First-principles data

Compound  Symmetry  Functional  Remark  Highest zone-center phonon [cm-1]
monoclinic Al2In2N3P  #8  PET-OMat-S+D3(BJ) (machine-learned potential)  without LO-TO splitting  680